According to DFT (PBEsol), the band of the Si-Cl stretch of Cl bonded to Si (mixed with the motion of the slab's own bonds; one mode per cell) at the reacting site before the step Cl* + H* → HCl(g) (at neighbouring atoms of two dimers in one row (Si-Cl and Ge-H)) on (001)-oriented silicon (2×1 surface, bare apart from the active site) (lateral cell size 2.4 nm²) has a harmonic wavenumber of 500 cm-1. According to RPBE at r²SCAN's lattice, Cᵢ in β-trisilicon tetranitride (P6₃/m, no. 176) (charge +3, Cs symmetry, local vibrational mode: the 2nd highest of 3) has a harmonic wavenumber of 1191 cm-1.